Calculations on the point defect Cr$_\text{i}$ in c-silicon with r2SCAN yield a shortest Cr–Si bond length, q = +1 of 2.45 angstrom and a shortest Cr–Si bond length, q = 0 of 2.41 angstrom.
Calculations on Cr on Si's site in GeSi3 (space group P-4m2) (an ordered alloy, on the 2g site with 2 Si + 2 Ge neighbours at a mean 2.38 Å) with HSE06 yield a shortest Cr–Si bond length, q = 0 of 2.45 angstrom, an off-centre displacement of the Cr atom at charge 0 of 0.03 angstrom, a shortest Cr–Si bond length, q = -1 of 2.43 angstrom and an off-centre displacement of the Cr atom at charge -1 of 0.12 angstrom.